Simulation summary

Calculations on a hydrogen interstitial defect neighboring titanium replacing aluminum (H_{i}–Ti_{Al}) in wurtzite AlN (charge -1, spin 1/2, about Cs symmetry, nucleus: N with 3 Al at 1.85 to 1.86 Å and 1 Ti at 2.13 Å, 2.13 Å from the atom with the most spin) with DD-PBE0 on HSE06 geometries yield an isotropic ¹⁴N hfcc of -2.19 MHz, a nitrogen-14 anisotropic hyperfine parameter (A∥ − a)/2 of 0.96 MHz, a ¹⁴N quadrupole coupling constant e²qQ/h of -0.53 MHz and a local spin population from Voronoi analysis of 0.025 electrons.